Computed values

DFT-PBEsol predicts that PbSnAu2Ag2O4 in No. 5 (+1% biaxial (001) strain at constant perpendicular cell length) has a strain energy per atom of 1.364 meV/atom and an average in-plane stress (tensile positive) of 1.276 GPa. DFT-PBEsol predicts that NbScAs in No. 129 (remark: without LO-TO splitting) has a maximum zone-center phonon frequency (no LO-TO splitting) of 285 cm⁻¹. HSEsol gives MgAg2SnSe4 in I-42m (+0.5% biaxial strain in the (100) plane) a computed E_gap of 0.97 eV. DFT-r2SCAN gives CaFr2Cl4 in No. 139 a computed E_gap of 5.44 eV.